Calculated properties

HgIn$_4$As$_4$Se (R3m), point defect $\mathrm{Mg_{In}}$, at (0, 0, 0.6) on Wyckoff site 3a, growth optimized to form this defect by r²SCAN+rVV10 with HSE06 band edges -> ΔH$_f$ (E$_F$ = E$_{VBM}$ + E$_g$/2) 1.42 eV
C$_{15}$H$_{13}$F (Cc), point defect $\mathrm{O_{F}}$, host decomposition products as atomic reservoirs by r²SCAN+rVV10 with HSE06 band edges -> ΔH$_f$ (E$_F$ = E$_{VBM}$ + E$_g$/2) 1.03 eV